Simulation summary

crystal	symmetry	theory	remark	ΔE_f [eV per atom]
PbCd3Se2Te2	Amm2	BLYP	doubtful: it includes the strain energy of another functional's geometry	-0.50
AgCuPS4	I-4	OFR2	doubtful: it includes the strain energy of another functional's geometry	-0.24